Calculated properties

[the Bethe-Salpeter equation (on r2SCAN's bands)] grossite CA2: first bright exciton's total oscillator strength = 0.34 per nm³, singlet–triplet energy gap ΔE_ST = 52.2 meV, lowest bright exciton oscillator strength for optimally polarised light = 1.0 per nm³, Bethe-Salpeter binding energy E_b of the first singlet exciton = 0.695 eV, energy of the first bright exciton relative to the lowest singlet exciton = 0.000 meV, energy of the first non-dark singlet exciton relative to the lowest singlet = 0.000 meV